Calculated properties

When the Zr2InN(0001)/AlGa3N4(010) [wurtzite (11-20)] interface is calculated with r2SCAN+rVV10 with HSE06 band edges (remark: this method failed a lab check: a barrier's change between two metals on one substrate), the Schottky barrier to the conduction band is 0.90 eV and the Schottky barrier to the valence band is 2.84 eV.

When an a-Si0.6B0.4O0.72N0.72/Ge gate stack is calculated with dielectric-dependent PBE0 (remark: a learned potential made the glass; this method failed its lab check), the calculated E_g of the dielectric is 6.737 eV.

When Sc5Si3 on Si(111), with segregated Ga is calculated with r2SCAN, the interfacial energy per unit area (γ_int) is 0.65 J m⁻².

We ran r2SCAN+rVV10 on a Sn(100)/NaTaO3(120) stack and found that its metal–substrate distance is 2.07 Å.

We ran r2SCAN+rVV10 on Pnma Pd3B(010) on Pca21 HfO2(210) (remark: this method failed a lab check: work of separation) and found that its work of interfacial separation is 1.42 J m⁻².

We ran r2SCAN on Ca3W on amorphous ZrO2 (remark: a learned potential made the glass; this method failed a lab check: effective work function on HfO₂) and found that its EWF is 3.527 eV.

When the TeO2(101)/Ba5Ta4O15(0001) heterointerface is calculated with r2SCAN+rVV10 with HSE06 band edges, the valence band lineup (TeO2 measured from Ba5Ta4O15) is -0.32 eV and the conduction band lineup (TeO2 measured from Ba5Ta4O15) is -0.55 eV.

We ran r2SCAN on an IrTe2 contact to 4H-SiC(000-1) and found that its interfacial energy per unit area (γ_int) is 1.00 J m⁻².

When Ta2O5(100)/PtF4(100) is calculated with r2SCAN+rVV10, the work of interfacial separation is 1.00 J m⁻², the minimum distance across the interface d_min is 2.07 Å and the interface dipole barrier is -3.15 eV.

When an Ag contact to AlGaN2(10-10) is calculated with r2SCAN, the interfacial energy per unit area (γ_int) is 2.15 J m⁻².

We ran r2SCAN+rVV10 on a Nb(110)/Ta2Si(112) stack and found that its work of separation (WoS) is 4.23 J m⁻², its min(W_sep, 2γ_metal) is 4.23 J m⁻², its equilibrium contact angle is 45 ° and its metal–substrate distance is 1.92 Å.

We ran r2SCAN with HSE06 band edges on a C49-TiSi2 contact to Si(110), with Sb segregation (remark: this method failed its lab check) and found that its Schottky barrier to the conduction band is 0.25 eV and its Schottky barrier to the valence band is 0.87 eV.

We ran r2SCAN+rVV10 on Ir(111)/IrO2(101) and found that its work of interfacial separation is 3.18 J m⁻², its minimum distance across the interface d_min is 1.99 Å and its Φ(Ir) − Φ(IrO2) is 0.26 eV.

Experiment gives SnTe (Fm-3m) a band gap of 0.18 eV (NaCl type, at L). We ran r2SCAN+rVV10 on SnTe in Fm-3m, cubic and found that its calculated energy gap including spin-orbit interaction is 0.13 eV.

When a Na(110)/MoB(110) stack is calculated with r2SCAN+rVV10, the work of separation (WoS) is 1.43 J m⁻², the min(W_sep, 2γ_metal) is 0.53 J m⁻², the equilibrium contact angle is 0 ° and the metal–substrate distance is 2.19 Å.

We ran r2SCAN with hybrid band edges on an a-Sc0.6Tm0.4O1.09N0.27/GaN gate stack (remark: a learned potential made the glass; 4f levels left out) and found that its valence-band offset ΔE_v (barrier for holes) is -0.206 eV.

We ran r2SCAN with HSE06 band edges on a Hf2Ni contact to GaN(000-1) (remark: this method failed its lab check) and found that its Schottky barrier to the conduction band is 0.97 eV and its Schottky barrier to the valence band is 2.18 eV.

When KPrS2(0001)/rhombohedral MoS2(0001) is calculated with r2SCAN+rVV10, the work of interfacial separation is 0.25 J m⁻², the minimum distance across the interface d_min is 3.28 Å and the interface dipole barrier is -2.08 eV.

When Ag(100)/CuS2(100) is calculated with r2SCAN+rVV10, the work of interfacial separation is 1.20 J m⁻², the minimum distance across the interface d_min is 2.57 Å and the Φ(Ag) − Φ(CuS2) is -0.97 eV.

We ran r2SCAN+rVV10 with HSE06 band edges on P6/mmm SrPd5(10-10) on F-43m SiC(110) (remark: this method failed a lab check: a barrier's change between two metals on one substrate) and found that its Schottky barrier to the conduction band is 0.74 eV and its Schottky barrier to the valence band is 1.49 eV.

When the Ti3InN(110)/LaSb5O12(10-14) interface is calculated with r2SCAN+rVV10 with HSE06 band edges (remark: this method failed a lab check: a barrier's change between two metals on one substrate), the Schottky barrier to the conduction band is 1.59 eV and the Schottky barrier to the valence band is 3.12 eV.

When an ErZn12 contact to Ge(110) is calculated with r2SCAN with HSE06 band edges (remark: this method failed its lab check; 4f levels left out), the Schottky barrier to the conduction band is 0.49 eV and the Schottky barrier to the valence band is 0.16 eV.

We ran r2SCAN on amorphous In0.9Hf0.1O1.55 on 4H-SiC (remark: a learned potential made the glass) and found that its insulator density is 6.867 g cm⁻³ and its ε_inf (insulator) is 4.337.

We ran r2SCAN+rVV10 on P42/ncm AuBr(001) on P42/mnm GeO2(100) and found that its work of interfacial separation is 0.19 J m⁻², its minimum distance across the interface d_min is 3.24 Å and its interface dipole barrier is -0.28 eV.